Computed values

binary-encounter-Bethe (BEB) theory on G0W0 levels//ωB97X-D3(BJ) run on gaseous BMe(OMe), name: methoxo(methyl)boron (remark: this method missed its lab check) finished: peak total electron-impact ionization cross section = 9.92 Å²
r2SCAN on HSE06 geometries run on 4H-silicon carbide, substitutional Sc impurity at the Si site paired with a substitutional B impurity at the Si site, 4H polytype, charge -1, spin 1/2, on the hexagonal site of Si and the quasi-cubic site of Si, about Cs symmetry, nucleus: C with 1 B at 1.69 Å, 2 Si at 1.88 Å and 1 Sc at 2.15 Å, with the most spin (remark: in a test radical the isotropic part was over 25% off the all-electron value) finished: isotropic ¹³C hyperfine coupling a = 119 MHz, axial ¹³C hyperfine coupling b (A∥ = a + 2b) = 57.8 MHz
r²SCAN run on MnP-type NiSi with Ag substituted on Si sites at the (011) twin boundary, solute on the Si site 0.9 Å away from the interface plane, boundary area of 0.66 nm² per solute atom (remark: not checked against measurements) finished: segregation energy from a substitutional site in bulk NiSi (negative if bound) = 0.07 eV
HSE06 run on near-interfacial arsenic vacancy in the HfO2/GaAs(110) system, d = 0.9 Å from interface 1 on the GaAs side, upper GaAs (110) face contacting HfO2, 3×Ga + 1×Hf coordination (remark: one site in one model; includes a wider rearrangement of the stack; the defect moves or rebonds away from this site; not converged with the cell's size; this method missed its lab check) finished: transition level above valence band of GaAs (-1/-3) = 1.04 eV, transition level below conduction band of GaAs (-1/-3) = 0.21 eV, transition level above valence band of amorphous HfO2 (-1/-3) = 4.53 eV, transition level below conduction band of amorphous HfO2 (-1/-3) = 1.03 eV
HSE06 run on m-hafnia, substitutional Ta impurity at the Hf site paired with a substitutional Al impurity at the Hf site, charge -1, spin 1/2, about C1 symmetry, nucleus: Ta with 7 O at 2.02 to 2.23 Å, part of the defect and with the most spin (remark: transition-metal guests' couplings missed their lab check; much of the isotropic part may be the PAW potential's error; the PAW potential made test molecules' isotropic parts too large; the orbital term is left out, and may be large; the isotropic part lacks core polarization; in a test radical the isotropic part was over 25% off the all-electron value) finished: isotropic ¹⁸¹Ta hyperfine coupling a = -444 MHz
r2SCAN with a full core hole run on a-InGaZnO (In:Ga:Zn = 3:1:1), O atom (neighbours Ga at 1.88 Å (which has 5 O), Zn at 1.95 Å (4 O), In at 2.11 Å (6 O); 2.21 Å from the defect) at an O vacancy (charge +2; the missing O was bonded to 1 In and 2 Ga; nearest metals Ga at 2.1 Å, Ga at 2.2 Å, In at 2.8 Å, In at 3.4 Å and In at 3.5 Å), 1 eV line broadening, absolute energy scale set by the measured peak of ZnO (remark: not checked against measurements; a learned potential made the glass) finished: peak cross-section of the O K-edge absorption (1st of 2 peaks) = 1.01 Mb, peak cross-section of the O K-edge absorption (2nd of 2 peaks) = 0.78 Mb
DD-PBE0 run on F on O's site in amorphous In-Ga-Zn oxide (In:Ga:Zn = 1:1:2), at an O site originally bonded to Ga at 1.84 Å, Ga at 1.88 Å, Zn at 1.97 Å, Fermi level at the conduction band minimum, against ½F2 and ½O2 (remark: a learned potential made the glass; not checked against measurements; one site in one model; includes a lasting rearrangement of the glass) finished: formation energy (charge +1) = -0.34 eV
r2SCAN+rVV10 run on free-standing wz-AlN(0001) (bulk space group P6_3mc, thickness of 2 cation layers), 2×2 lateral cell of 33 Å², positive face decorated with OH⁻ and negative face with H⁺, 3 per face per cell (remark: not checked against measurements; it may have no barrier to the lower form; only metastable) finished: mean bond length of N bound to 3 cations (at the polarization's negative face) = 1.81 Å, mean Bader charge of N bound to 3 cations (at the polarization's negative face) = -2.36 e, mean bond length of NH bound to 3 cations (at the polarization's negative face) = 1.91 Å, mean Bader charge of NH bound to 3 cations (at the polarization's negative face) = -1.63 e